| Crystal | Symmetry | System | Functional | Remark | Result |
|---|---|---|---|---|---|
| ScPd2Ga | #194 | (10-10) face, 3.7 Å slab | optB88-vdW | doubtful: it includes the strain energy of another functional's geometry | surface energy γ 1.8 J m-2 |
| CoPt2Cu4 | #71 | (010) face, 9.0 Å slab | PBEsol | - | work function 5.0 eV |
| Fe3Ga2SiGe3 | #63 | - | r2SCAN | - | mean nearest-neighbour (NN) distance of germanium for a coordination number of 7 2.511 Å |
| Nb3WCN3 | #156 | - | r2SCAN | - | calculated band gap Eg 0.0 eV |
| RuRh2Pt | #139 | (100) face, 5.7 Å slab | PBEsol | - | near-Fermi-level density of states (DOS, window half-width ≈ 0.2 eV) 1.358 states/eV per atom |
| CsKNa2Te2 | #164 | (10-10) face, 13.9 Å slab | sX-LDA | - | calculated band gap Eg 1.5 eV |
| YRu2CP | #63 | (100) face, 5.6 Å slab | SevenNet-l3i5 (machine-learned potential) | - | surface energy γ 1.6 J m-2 |
| Zr3HfO8 | #25 | - | WC | - | calculated largest energy gap near the Fermi level 4.034 eV; calculated energy of the lowest unoccupied state relative to the highest occupied state 4.034 eV |
| NaAuO2 | #63 | (100) face, 5.4 Å slab | HISS | doubtful: it includes the strain energy of another functional's geometry | surface energy γ 0.2 J m-2 |
| In3Al2P5 | #12 | silicon replacing aluminum, 1 of 6 replaced | HSE12s | doubtful: the cells may differ in a second way, such as a distortion that only some of them made, so their differences needn't come from the stated change | near-Fermi-level density of states (DOS, window half-width ≈ 0.4 eV) 0.179 states/eV per atom |
| lacunar spinel Mo4GaSe8 | - | iron replacing gallium, 1 of 4 replaced | PBEsol | - | substitution energy 1.6 eV |
| W2MoSiC4 | #156 | neutral carbon vacancy defect (next to 1 Mo and 3 Si), relative to the pure elements, supercell of 32 atoms | SCAN+rVV10 | doubtful: it includes the strain energy of another functional's geometry | defect formation energy 2.0 eV |